Simulation summary

DFT-PBEsol gives tetragonal Fe4MnV5 (space group P4/mmm) (+1.5% biaxial strain in the (001) plane) a strain normal to the (001) plane of -1.773 %.
DFT-HSE06 gives tetragonal FeSbO4 (space group I4_1md) (+2.4% biaxial strain in the (001) plane) a strain normal to the (001) plane of -1.505 %.